DFT results

r2SCAN+rVV10 gives (NO)(IF5)(NO3) [P-1] a field gradient Vzz (I) of -45.4 ×10²¹ V/m², a field gradient's asymmetry (I) of 0.00, a quadrupole coupling size (I) of 755 MHz and a highest NQR line (I) of 227 MHz.

r2SCAN+U gives SrCoPaO5 [C2/c] a field gradient Vzz (Sr) of 13.2 ×10²¹ V/m², a field gradient's asymmetry (Sr) of 0.37, a quadrupole coupling size (Sr) of 97.4 MHz, a highest NQR line (Sr) of 16.1 MHz, a field gradient Vzz (Co) of 15.2 ×10²¹ V/m² and a field gradient's asymmetry (Co) of 0.60.